Simulation summary

According to r2SCAN molecular dynamics, one impact of a neutral 25 eV F atom on bare Si(100), with buckled dimers (p(2×2)) (incident along the normal, on a line that passes 1.79 Å from Si at the top and 0.84 Å from Si 1.4 Å below the top, slab at 0 K) (remark: one trajectory, not a mean) has a maximum depth d_max of F below the topmost host atom (negative above it) of 5.54 Å, a shortest distance reached between the projectile and any silicon atom of 1.22 Å and a largest kinetic energy acquired by a recoiling Si atom of the target of 8.32 eV.